DFT results

Formula; System; Method; Remark; log10 of the reactive uptake coefficient at 300 °C, excluding site blocking by the layer
reaction Mo(C6H6)2* → Mo(cyclo[CCHCHCHCHCH])(C6H6)* + H* on Mo(321) precovered with 10.8 O per nm²; simulation cell of 1.67 nm² in the surface plane; harmonic transition-state theory on RPBE//rev-vdW-DF2; "any barrier to entering the layer is left out; may be too fast, as any rise to the separated fragments isn't counted"; -11.4